DFT results

HISS gives BaAg3Sb2(110) in C2/m (8.8 Å slab) a work function of 3.58 eV.
r2SCAN+SOC predicts that ZrPtSi2(001) in Cmcm (9.8 Å slab) has a work function of 4.47 eV.
DFT-PBEsol predicts that Hf2WIrO8(010) in Cmm2 (10.2 Å slab) has a work function of 4.63 eV.
DFT (LDA) gives InNiGe(110) in F-43m (10.4 Å slab) a work function of 4.67 eV.
DFT-PBEsol gives the (100) surface of La4InTe3 in I4/mmm (12.8 Å film) a work function of 3.22 eV.
DFT (LDA) predicts that the (110) surface of Co5GeSi4 in P4/m (13.6 Å film) has a work function of 4.73 eV.
DFT-r2SCAN predicts that a (11-20) film of La2Al2Se (about 9 Å thick (on the ordered crystal's own axes), with Y for the outermost La) has a work function of 3.85 eV.
DFT-PBEsol predicts that a (101)-oriented film of LaSc5Zn4 (film thickness ~10 Å, plane indexed on the ordered lattice, Zr replacing the outermost Sc atoms) has a work function of 3.70 eV.
DFT (LDA) gives Vac(Co)[0] in a sheet of CoPtSe4 (supercell size: 36 atoms) (remark: doubtful) a work function of 5.46 eV.
SOGGA predicts that HfTi4MoN6(110) in C2/m (8.6 Å slab) has a work function of 3.08 eV.
DFT-r2SCAN predicts that the (010) surface of Au3InAl in P21/m (6.4 Å film) has a work function of 4.49 eV.
r2SCAN+SOC gives the (100) surface of Mg2IrSi2 in P4/mbm (15.5 Å film) a work function of 4.09 eV.
DFT (LDA) predicts that the (11-20) surface of ZrTiAs2 in P-3m1 (7.4 Å film) has a work function of 4.37 eV.
PBEsol+SOC gives UMn4P2(001) in P42/mnm (7.1 Å slab) (remark: doubtful) a work function of 3.95 eV.
DFT-PBEsol predicts that PdNi3B2(110) in Fmm2 (7.5 Å slab) has a work function of 5.00 eV.
r2SCAN+SOC gives PtSn4-type IrSn4(010) (23.0 Å slab) a work function of 4.44 eV.
DFT-PBEsol predicts that Ca4Sn2N(001) in I41/amd (14.3 Å slab) has a work function of 3.80 eV.
HISS gives Mg2ZrRh(100) in I4/mmm (10.7 Å slab) a work function of 3.72 eV.
DFT-HSE06 gives ScPd7Ge2(100) in I4/mmm (6.0 Å slab) a work function of 4.51 eV.
DFT-PBEsol gives Nb4Sn3(101) in I4/mmm (10.6 Å slab) a work function of 3.76 eV.
BLYP predicts that BaPtAuBi2(100) in P21/m (10.0 Å slab) has a work function of 3.35 eV.
r2SCAN+SOC gives BaPd2SnSb(010) in P21/m (7.0 Å slab) a work function of 3.56 eV.
WC predicts that In5PAs4(100) in I4/mmm (7.9 Å slab) has a work function of 4.71 eV.
DFT-HSE06 gives the (10-10) surface of IrCo5 in P-62m (7.5 Å film) a work function of 4.27 eV.